In4 P3 Sb1 (Pmm2) by hybrid DFT (HSE06) (remark: doubtful) -> hole conductivity effective mass (directional harmonic mean) 0.135 m0